Simulation summary

orthorhombic Cu3Co4Ni5 (Pmm2), under 10 GPa; DFT-r2SCAN; lattice constant a 3.388 Å; lattice constant b 3.518 Å; lattice constant c 10.50 Å; density 9.549 g/cm³; mean distance to the nearest neighbour 2.425 Å; shortest distance from Co to its first shell of neighbours 2.407 Å
rhombohedral ordered AlAs0.375Sb0.625 (R3m), under 2 GPa; DFT-HSE06; computed band gap 1.23 eV
tetragonal Ni2B (I4/mcm), shear strain of +6.75% between the [001] and [100] directions; SCAN; density of states within about 0.2 eV of the Fermi level 0.572 states/eV per atom
TaFe4Hg (F-43m); DFT-HSE06; formation energy 0.10 eV/atom
orthorhombic WMo3S2Te6 (Imm2); MS2 (remark: doubtful: it includes the strain energy of another functional's geometry); formation energy -0.38 eV/atom
orthorhombic Ta3V2Ni (Cmmm); vdW-DF; density of states within about 0.2 eV of the Fermi level 1.146 states/eV per atom
triclinic Zn2HgS3 (P1); DFT (LDA); computed smallest direct gap 0.883 eV
tetragonal ZrIrGa5 (P4/mmm), (001) in-plane biaxial strain of -1%; DFT-PBEsol (remark: doubtful); energy relative to the unstrained cell 2.051 meV/atom